- GaP, Si-on-Ga substitution complexed with a H interstitial defect (Si_{Ga}–H_{i}), charge +1, spin 1/2, about C3v symmetry, nucleus: P with 1 H at 1.62 Å and 3 Ga at 2.34 Å, with the most spin: HSE06 hybrid DFT (remark: this charge is never the stable one; the isotropic part lacks core polarization) isotropic ³¹P hyperfine coupling constant 317 MHz, ³¹P dipolar HFC A_dip (A∥ = A_iso + 2A_dip) 160 MHz